With HSE06+D3, we obtain for a free-standing 2D crystal of silicon monotelluride (Cmc2₁, #36) (2L) a computed smallest valence-to-conduction band gap at the same k-point of 1.166 eV.

Calculations on LiNbOsSn (F-43m, #216) with HISS yield a computed smallest valence-to-conduction band gap at the same k-point of 2.096 eV and a harmonic average of the effective mass of holes over crystal directions of 0.430 m₀.

Calculations on Al2GaB3N6 (P31m) with r2SCAN yield a computed smallest valence-to-conduction band gap at the same k-point of 4.753 eV.

With HSE03, we obtain for KScSeTe(11-20) (R3m, #160) (t_film = 4.1 Å) a computed smallest valence-to-conduction band gap at the same k-point of 2.751 eV.

With WC, we obtain for CdHgTe2 (Pnma) a computed smallest valence-to-conduction band gap at the same k-point of 0.293 eV.

With GAM, we obtain for NaBi₂NbO₆(010) (P2₁/c, #14) (t_film = 12.1 Å) a computed smallest valence-to-conduction band gap at the same k-point of 2.866 eV.

With HISS, we obtain for IrSbS(100) (Pca2₁, #29) (t_film = 6.0 Å) a computed smallest valence-to-conduction band gap at the same k-point of 1.385 eV.

Calculations on CaHfN₂(11-20) (R-3m, #166) (t_film = 11.4 Å) with HSE06 yield a computed smallest valence-to-conduction band gap at the same k-point of 1.628 eV.